Simulation summary

Formula & Case & Functional & Remark & Result \\
\hline
CH$_3$CH$_2$O adsorbed on (0001)-oriented Ru precovered with ethylbenzene at 1.3 × 10¹⁴ molecules/cm² & 1.59 nm² cell, PhEt: ethylbenzene & RPBE//rev-vdW-DF2 & the same calculation in rev-vdW-DF2 missed its lab check on clean surfaces & formation energy (against CH4(g), H2O(g) and H2(g)) 2.03 eV \\
Cl interstitial in low-density amorphous InGaZnO$_4$ (5.53 g/cm³) & at a site where it rests at charge -1 as a chloride ion, with Cl bonded to Zn at 2.30 Å, Zn at 2.51 Å, In at 2.77 Å, Fermi level at the conduction band minimum, against ½Cl2 & HSE06 & a learned potential made the glass; not checked against measurements; one site in one model & formation energy (charge -1) -0.46 eV \\
SiBr(ads) on HfSi(210) (Si-term., b < c < a) & - & RPBE//rev-vdW-DF2 & the same calculation in rev-vdW-DF2 missed its lab check; some starts fell apart, so it may be short-lived & formation energy (against SiH4(g), HBr(g) and H2(g)) -0.83 eV \\
near-interface H_i at the GaN(0001)/Al$_2$O$_3$ interface & 2.0 Å into the amorphous Al2O3 from interface 2, the N face, (000-1), of GaN against Al2O3, bonded to 1 O at charge +1, bonded to 2 Al at charge -1, Fermi level at the VBM of GaN, against H2 molecules & HISS & one site in one model; its depth differs with its charge; not checked against measurements & formation energy (charge -1) 4.00 eV \\
interstitial O$_2$ in an amorphous In–Ga–Zn oxide with atomic ratio In:Ga:Zn = 2:1:3 & at a site beside a void where it rests at charge 0 as a triplet O2 molecule, with O bonded to Zn at 2.29 Å, and O bonded to In at 2.55 Å, Fermi level at the conduction band minimum, against O2 gas & HSE06 & a learned potential made the glass; not checked against measurements, and a related check on crystals missed; without dispersion; one site in one model; includes a lasting rearrangement of the glass & formation energy (charge -2) 0.37 eV \\
H at an interstitial site in amorphous In-Ga-Zn oxide (In:Ga:Zn = 1:3:2 at. ratio) & site-averaged, E$_F$ at the CBM, relative to ½H$_2$ & r2SCAN & a learned potential made the glass; not checked against measurements & formation energy (charge +1) -0.55 eV; formation energy (charge -1, counting only the hydride at -1) 1.04 eV \\
interstitial F in amorphous In-Ga-Zn oxide (In:Ga:Zn = 5:1:3) & at a site where it rests at charge -1 as a fluoride ion, with F bonded to Zn at 2.00 Å, In at 2.24 Å, In at 2.57 Å, Fermi level at the conduction band minimum, against ½F2 & DD-PBE0 & a learned potential made the glass; not checked against measurements; one site in one model & formation energy (charge -1) -2.78 eV \\
one F atom replacing one O atom in amorphous In-Ga oxide (In:Ga atomic ratio 2:1) & at an O site originally bonded to Ga at 1.85 Å, In at 2.17 Å, In at 2.18 Å, Ga at 2.23 Å, Fermi level at the conduction band minimum, against ½F2 and ½O2 & HSE06 (relaxed in HSE06) & a learned potential made the glass; not checked against measurements; one site in one model & formation energy (charge +1) -0.70 eV; formation energy (charge -1) 0.98 eV \\
F at an interstitial site in amorphous In-Ga-Zn oxide (In:Ga:Zn = 1:1:2 at. ratio) & fluoride site in the -1 state, F–cation distances 2.05 Å (Ga) and 2.15 Å (In), E$_F$ at the CB edge, ref. ½F$_2$ & HSE06 (relaxed in HSE06) & a learned potential made the glass; not checked against measurements; one site in one model & formation energy (charge -1) -2.79 eV \\
MeCp adsorbed on Ir(111) precovered with 5.6 CO per nm² & cell cross-section 1.61 nm^2 & r2SCAN+rVV10//rev-vdW-DF2 & the same calculation in rev-vdW-DF2 missed its lab check on clean surfaces & formation energy (against CH4(g) and H2(g)) 4.85 eV \\
star-C4 adsorbed on Al-terminated γ-TiAl(110) & star-C4: three bare carbon atoms around a fourth & optB88-vdW//rev-vdW-DF2 & the same calculation in rev-vdW-DF2 missed its lab check & formation energy (against CH4(g) and H2(g)) 5.18 eV \\
one Cl atom replacing one O atom in amorphous In-Ga oxide (In:Ga atomic ratio 1:5) & O position with first-shell Ga at 1.85, 1.86 Å and In at 2.18 Å in the undefected host, E$_F$ at the CB minimum, (1/2)Cl$_2$ and (1/2)O$_2$ as energy references & r2SCAN & a learned potential made the glass; not checked against measurements; one site in one model; includes a lasting rearrangement of the glass & formation energy (charge -1) 3.61 eV \\
CNH$_2$/Ni(111) & - & optB88-vdW//rev-vdW-DF2 & the same calculation in rev-vdW-DF2 missed its lab check & formation energy (against CH4(g), NH3(g) and H2(g)) 0.94 eV \\
one Cl atom replacing one O atom in amorphous In-Zn oxide (In:Zn atomic ratio 1:3) & site: O, original neighbors: Zn 1.97 Å, Zn 1.99 Å, Zn 2.06 Å, In 2.22 Å, Fermi level: CBM, reference states: ½Cl$_2$ and ½O$_2$ & r2SCAN & a learned potential made the glass; not checked against measurements; one site in one model & formation energy (charge +1) 0.89 eV \\
F_O in amorphous In-Ga-Zn-O (In:Ga:Zn = 2:1:1) & for E$_F$ at the conduction band minimum and ½F$_2$ and ½O$_2$ reservoirs, at the oxygen site formerly bound to zinc at 1.91 and 1.95 Å and indium at 2.13 and 2.14 Å & r2SCAN & a learned potential made the glass; not checked against measurements; one site in one model; may include the glass's own relaxation; in a larger cell the conduction band may take its electrons; includes a lasting rearrangement of the glass & formation energy (charge -1) 0.77 eV \\
COOH adsorbed on CO-precovered Rh(111) with 9.9 CO per nm² & cell cross-section 1.01 nm^2 & optB88-vdW//rev-vdW-DF2 & the same calculation in rev-vdW-DF2 missed its lab check on clean surfaces & formation energy (against H2O(g), CH4(g) and H2(g)) 1.69 eV; change in adsorption energy from the clean surface (positive if weaker) 0.60 eV \\
CH$_3$N(CH$_2$)CH$_3$/Co(0001) & - & rev-vdW-DF2 & this method missed its lab check & formation energy (against CH4(g), NH3(g) and H2(g)) 2.03 eV \\
Ni(CH3N(CH3)CH2CHN(CH3)CH3) adsorbed on Ni-terminated δ-Ni2Si(100) (axes b < a < c) & - & rev-vdW-DF2 & this method missed its lab check & formation energy (against Ni(s), CH4(g), NH3(g) and H2(g)) 3.88 eV \\
OSiO adsorbed on Si-terminated tetragonal MoSi2(112) & - & optB88-vdW//rev-vdW-DF2 & the same calculation in rev-vdW-DF2 missed its lab check; the surface itself rearranges & formation energy (against H2O(g), SiH4(g) and H2(g)) -2.75 eV \\
cyclo[C(CC)CCHCHCH] adsorbed on Al/Co-terminated CoAl(110) & - & RPBE//rev-vdW-DF2 & the same calculation in rev-vdW-DF2 missed its lab check & formation energy (against CH4(g) and H2(g)) 10.74 eV \\
SiN(CH$_3$)$_2$ on Ni/Si-terminated NiSi(111) & - & optB88-vdW//rev-vdW-DF2 & the same calculation in rev-vdW-DF2 missed its lab check & formation energy (against CH4(g), NH3(g), SiH4(g) and H2(g)) 0.47 eV \\
surface-bound SiN(CH$_3$)$_2$ on IrSi (011) in the b < a < c axis setting, Si-terminated & - & RPBE//rev-vdW-DF2 & the same calculation in rev-vdW-DF2 missed its lab check & formation energy (against CH4(g), NH3(g), SiH4(g) and H2(g)) 1.37 eV \\
F_O in amorphous In-Ga-Zn-O (In:Ga:Zn = 1:2:1) & O site, host distances d(O–Ga) = 1.95, 1.98 Å, d(O–Zn) = 2.03 Å, d(O–In) = 2.16 Å, E$_F$ = E$_{CBM}$, μ = ½E(F$_2$) and ½E(O$_2$) & HSE06 & a learned potential made the glass; not checked against measurements; one site in one model; includes a lasting rearrangement of the glass & formation energy (charge +1) -0.81 eV \\
Al(EtCp)(CH3) adsorbed on Al-terminated RuAl(100) & - & rev-vdW-DF2 & this method missed its lab check & formation energy (against Al(s), CH4(g) and H2(g)) 6.47 eV \\